Simulation summary

| formula | space group | functional | optical dielectric constant ε_∞ calculated with HSE06 |
|---|---|---|---|
| orthorhombic gadolinium manganese iron oxide GdMnFeO5 | Pbam | HSE06, on the structure from r2SCAN | 5.34 |
| TiO(SeO3) | P212121 | HSE06, on the structure from r2SCAN+rVV10 | 4.26 |
| trigonal caesium hexafluorohafnate | P-3m1 | HSE06, on the structure from r2SCAN0 | 2.18 |
| monoclinic beryllium cadmium zinc phosphide BeCdZn2P4 | Pc | HSE06, on the structure from r2SCAN | 12.15 |
| α-bismuth tetratitanate | - | HSE06, on the structure from r2SCAN+rVV10 | 5.52 |
| TiSn9O20 | C2/m | HSE06, on the structure from r2SCAN | 4.09 |
| K6Ta3Nb3O12(BO3)4 | P-62m | HSE06, on the structure from r2SCAN | 3.79 |
| RaZnCl2F2 | Cmc21 | HSE06, on the structure from r2SCAN | 2.83 |
| rhombohedral InSbTe3 | R3m | HSE06, on the structure from r2SCAN+rVV10 | 13.91 |
| BiNbO4 | P2/c | HSE06, on the structure from r2SCAN+rVV10 | 5.87 |
| monoclinic K3TaNb2B6O18 | Pc | HSE06, on the structure from r2SCAN | 3.02 |
| monoclinic aluminum tin fluoride AlSnF5 | P21/c | HSE06, on the structure from r2SCAN | 2.44 |